First-principles data

formula & case & theory & remark & result \\
\hline
gallium nitride (GaN) & Sc-on-Ga substitution complexed with F at an interstitial site, total magnetic moment 1 μB for q = 0 and 0 μB for q = -1 & r2SCAN meta-GGA & one charge is never the lowest (negative U); such barriers missed their lab check, and real ones can be far lower & classical barrier for electron capture at charge state 0 (configuration-coordinate diagram) 0.06 eV \\
amorphous InGaZnO4 of low density (4.75 g/cm³) & O atom (bonded to 1 In and 2 Ga; 3.43 Å from the defect) at two interstitial H from a split H2 (charge 0; as one H on metal and a hydroxyl; the metals nearest to either H are Zn at 1.9 Å, In at 1.9 Å, Ga at 2.4 Å, In at 2.5 Å and Zn at 3.2 Å) & r2SCAN meta-GGA & such values missed their lab check; a learned potential made the glass & ¹⁷O NMR quadrupolar coupling parameter C_Q 5.60 MHz; η (EFG) 0.29 \\
Nb on N's site in free-standing monolayer h-BN & - & HSE06 hybrid DFT & the same atoms are lower as another defect; the conduction band edge is a weakly bound state; such values missed their lab check & E_c − ε(+1/0) 3.91 eV; E_c − ε(0/-1) 1.35 eV \\
Si(111):H with a single H on every topmost Si atom & S atom (in ClOS; bonded to O and Cl) of reacted SOCl2 (split into ClOS (on Si) and Cl (on Si)), coverage = 0.87/nm2 & PBEsol ΔSCF on r2SCAN+rVV10 geometries & its lab check passed, but had no case like this; other products may be lower; less sure, as electrons probably drifted into a level that the hole pulls down & S 2p3/2 core ionization energy (relative to the vacuum level of the surface with no adsorbate, calibrated using one experimental peak) 169.30 eV \\